{"formula": "(Gd0.875Y0.125)2WO6", "sg": "P212121, no. 19", "case": "chemically disordered alloy", "xc": "r2SCAN", "mixing energy [meV/atom]": 0.4, "interaction parameter [eV per shared site]": 0.018, "net spin moment [μB/atom]": 0.00, "density [g/cm³]": 7.95, "volume above Vegard's law [%]": 0.0}
{"formula": "Pt0.762Ir0.238S2", "sg": "P-3m1, no. 164", "case": "chemically disordered alloy", "xc": "r2SCAN+rVV10", "mixing energy [meV/atom]": -3.2, "interaction parameter [eV per shared site]": -0.053, "net spin moment [μB/atom]": 0.00, "density [g/cm³]": 8.11, "volume above Vegard's law [%]": -3.6}
{"formula": "Ni1.5Mn1.5V2O8", "sg": "Cmce, no. 64", "case": "chemically disordered alloy", "xc": "r2SCAN+U", "mixing energy [meV/atom]": 4.4, "interaction parameter [eV per shared site]": 0.076, "density [g/cm³]": 4.54, "volume above Vegard's law [%]": -0.2}
{"formula": "FeSi0.5Rh0.5", "sg": "Pm-3m", "case": "random alloy", "xc": "r2SCAN", "remark": "The cell didn't keep the structure that is given, since its atoms moved up to 1.6 Å from their sites and it was strained by 10%, so its values are those of a distorted form", "mixing energy [meV/atom]": 62.8, "interaction parameter [eV per shared site]": 0.502, "net spin moment [μB/atom]": 1.42, "density [g/cm³]": 7.95, "volume above Vegard's law [%]": 9.9}
{"formula": "Ni0.333Cu0.667Nb2O6", "sg": "Pbcn, no. 60", "case": "chemically disordered alloy", "xc": "r2SCAN+U", "mixing energy [meV/atom]": 0.8, "interaction parameter [eV per shared site]": 0.031, "net spin moment [μB/atom]": 0.15, "density [g/cm³]": 5.61, "volume above Vegard's law [%]": 0.1}
{"formula": "NbTaFeP (Nb content 25%)", "sg": "Pnma, no. 62", "case": "chemically disordered alloy", "xc": "r2SCAN", "mixing energy [meV/atom]": -0.6, "interaction parameter [eV per shared site]": -0.009, "density [g/cm³]": 10.91, "volume above Vegard's law [%]": 0.0}
{"formula": "Ta0.722V0.278Si2", "sg": "P6222, no. 180", "case": "chemically disordered alloy", "xc": "r2SCAN", "mixing energy [meV/atom]": 16.3, "interaction parameter [eV per shared site]": 0.244, "net spin moment [μB/atom]": 0.00, "density [g/cm³]": 7.99, "volume above Vegard's law [%]": 0.5}
{"formula": "InGaN (In content 25%)", "sg": "P63mc, no. 186", "case": "chemically disordered alloy", "xc": "r2SCAN", "mixing energy [meV/atom]": 36.1, "interaction parameter [eV per shared site]": 0.386, "density [g/cm³]": 6.40, "volume above Vegard's law [%]": -0.1}
{"formula": "CaAl2.5Ga1.5O7", "sg": "C2/c", "case": "random alloy", "xc": "r2SCAN", "mixing energy [meV/atom]": 3.1, "interaction parameter [eV per shared site]": 0.039, "density [g/cm³]": 3.50, "volume above Vegard's law [%]": -0.1}
{"formula": "Sn0.233Y0.767Te", "sg": "Fm-3m, no. 225", "case": "chemically disordered alloy", "xc": "r2SCAN+rVV10", "remark": "The cell didn't keep the structure that is given, since its atoms moved up to 1.5 Å from their sites, so its values are those of a distorted form", "mixing energy [meV/atom]": -16.9, "interaction parameter [eV per shared site]": -0.189, "density [g/cm³]": 6.05, "volume above Vegard's law [%]": 3.8}
{"formula": "YNb0.1Ta0.9O4", "sg": "C2/c, no. 15", "case": "chemically disordered alloy", "xc": "r2SCAN", "mixing energy [meV/atom]": 0.1, "interaction parameter [eV per shared site]": 0.006, "density [g/cm³]": 7.34, "volume above Vegard's law [%]": 0.0}
{"formula": "Re0.75Hf0.25", "sg": "P63/mmc, no. 194", "case": "chemically disordered alloy", "xc": "r2SCAN", "remark": "The cell didn't keep the structure that is given, since the atoms of one kind of site moved 0.42 Å together, its atoms lie 0.40 Å (rms) from their sites and it was strained by 11%, so its values are those of a distorted form", "mixing energy [meV/atom]": -24.2, "interaction parameter [eV per shared site]": -0.129, "density [g/cm³]": 19.11, "volume above Vegard's law [%]": -0.6}
{"formula": "Mo0.733Ta0.267B", "sg": "Cmcm, no. 63", "case": "chemically disordered alloy", "xc": "r2SCAN", "mixing energy [meV/atom]": 0.6, "interaction parameter [eV per shared site]": 0.007, "density [g/cm³]": 10.19, "volume above Vegard's law [%]": 0.0}
{"formula": "Mo3SeTe3", "sg": "R-3, no. 148", "case": "chemically disordered alloy", "xc": "r2SCAN", "mixing energy [meV/atom]": 9.0, "interaction parameter [eV per shared site]": 0.084, "density [g/cm³]": 7.00, "volume above Vegard's law [%]": 0.4}
{"formula": "(V0.75Nb0.25)2GaC", "sg": "P63/mmc, no. 194", "case": "chemically disordered alloy", "xc": "r2SCAN", "mixing energy [meV/atom]": 26.2, "interaction parameter [eV per shared site]": 0.280, "density [g/cm³]": 6.80, "volume above Vegard's law [%]": 0.6}
{"formula": "Ti0.5Sc0.5Rh3", "sg": "Pm-3m", "case": "random alloy", "xc": "r2SCAN", "mixing energy [meV/atom]": 2.9, "interaction parameter [eV per shared site]": 0.046, "density [g/cm³]": 10.26, "volume above Vegard's law [%]": 0.1}
{"formula": "PtTeSe", "sg": "P-3m1, no. 164", "case": "chemically disordered alloy", "xc": "r2SCAN+rVV10", "mixing energy [meV/atom]": 23.5, "interaction parameter [eV per shared site]": 0.141, "density [g/cm³]": 9.60, "volume above Vegard's law [%]": 0.5}
{"formula": "(V0.25Cr0.75)2O3", "sg": "R-3c, no. 167", "case": "chemically disordered alloy", "xc": "r2SCAN+U", "mixing energy [meV/atom]": 5.4, "interaction parameter [eV per shared site]": 0.072, "density [g/cm³]": 5.12, "volume above Vegard's law [%]": 0.1}
{"formula": "Pd0.75Ir0.25F4", "sg": "Fdd2, no. 43", "case": "chemically disordered alloy", "xc": "r2SCAN", "mixing energy [meV/atom]": -8.6, "interaction parameter [eV per shared site]": -0.230, "net spin moment [μB/atom]": 0.05, "density [g/cm³]": 5.39, "volume above Vegard's law [%]": -0.1}
{"formula": "TiMgRh", "sg": "I4/mmm, no. 139", "case": "chemically disordered alloy", "xc": "r2SCAN", "mixing energy [meV/atom]": 94.3, "interaction parameter [eV per shared site]": 0.566, "density [g/cm³]": 5.98, "volume above Vegard's law [%]": 1.2}
{"formula": "InSb0.933N0.067", "sg": "F-43m", "case": "random alloy", "xc": "r2SCAN+rVV10", "mixing energy [meV/atom]": 49.4, "interaction parameter [eV per shared site]": 1.587, "density [g/cm³]": 5.79, "volume above Vegard's law [%]": -0.5}
{"formula": "Ca0.7Sr0.3Ni4O8", "sg": "R-3m, no. 166", "case": "chemically disordered alloy", "xc": "r2SCAN+U", "mixing energy [meV/atom]": 3.2, "interaction parameter [eV per shared site]": 0.197, "net spin moment [μB/atom]": 0.00, "density [g/cm³]": 4.37, "volume above Vegard's law [%]": 0.1}
{"formula": "Cr2.25V0.75Ge", "sg": "Pm-3n", "case": "random alloy", "xc": "r2SCAN", "mixing energy [meV/atom]": -18.4, "interaction parameter [eV per shared site]": -0.131, "net spin moment [μB/atom]": 0.01, "density [g/cm³]": 7.44, "volume above Vegard's law [%]": -1.5}
{"formula": "Al0.867V0.133Sb", "sg": "F-43m, no. 216", "case": "chemically disordered alloy", "xc": "r2SCAN+rVV10", "mixing energy [meV/atom]": 3.5, "interaction parameter [eV per shared site]": 0.060, "net spin moment [μB/atom]": 0.13, "density [g/cm³]": 4.30, "volume above Vegard's law [%]": 0.3}
{"formula": "Sn0.75Mn0.25S", "sg": "Pnma, no. 62", "case": "chemically disordered alloy", "xc": "r2SCAN+rVV10", "remark": "The cell didn't keep the structure that is given, since its atoms moved up to 1.4 Å from their sites, so its values are those of a distorted form", "mixing energy [meV/atom]": 84.5, "interaction parameter [eV per shared site]": 0.901, "net spin moment [μB/atom]": 0.00, "density [g/cm³]": 4.77, "volume above Vegard's law [%]": 4.3}
{"formula": "V0.75Nb0.25B2", "sg": "P6/mmm", "case": "random alloy", "xc": "r2SCAN", "mixing energy [meV/atom]": 27.2, "interaction parameter [eV per shared site]": 0.435, "density [g/cm³]": 5.62, "volume above Vegard's law [%]": 0.8}
{"formula": "GaTeSe (Se content 88.6%)", "sg": "P63/mmc, no. 194", "case": "chemically disordered alloy", "xc": "r2SCAN+rVV10", "mixing energy [meV/atom]": 6.2, "interaction parameter [eV per shared site]": 0.124, "density [g/cm³]": 5.05, "volume above Vegard's law [%]": 0.6}
{"formula": "Sn0.929S0.071O2", "sg": "P42/mnm, no. 136", "case": "chemically disordered alloy", "xc": "r2SCAN", "mixing energy [meV/atom]": -18.9, "interaction parameter [eV per shared site]": -0.854, "density [g/cm³]": 6.59, "volume above Vegard's law [%]": 1.6}
{"formula": "CuAlTe1.5Se0.5", "sg": "I-42d", "case": "random alloy", "xc": "r2SCAN+rVV10", "mixing energy [meV/atom]": 15.5, "interaction parameter [eV per shared site]": 0.165, "density [g/cm³]": 5.22, "volume above Vegard's law [%]": 0.0}
{"formula": "Sc2Te1.875Se1.125", "sg": "Fddd, no. 70", "case": "chemically disordered alloy", "xc": "r2SCAN+rVV10", "mixing energy [meV/atom]": 19.2, "interaction parameter [eV per shared site]": 0.137, "density [g/cm³]": 5.05, "volume above Vegard's law [%]": 0.3}
{"formula": "AlGaN (Al content 25%)", "sg": "P63mc, no. 186", "case": "chemically disordered alloy", "xc": "r2SCAN", "mixing energy [meV/atom]": 3.0, "interaction parameter [eV per shared site]": 0.032, "density [g/cm³]": 5.45, "volume above Vegard's law [%]": 0.0}
{"formula": "(La0.25Bi0.75)2Sn2O7", "sg": "Fd-3m, no. 227", "case": "chemically disordered alloy", "xc": "r2SCAN", "remark": "The cell didn't keep the structure that is given, since the atoms of one kind of site moved 0.29 Å together, so its values are those of a distorted form", "mixing energy [meV/atom]": -15.9, "interaction parameter [eV per shared site]": -0.467, "density [g/cm³]": 7.91, "volume above Vegard's law [%]": 1.8}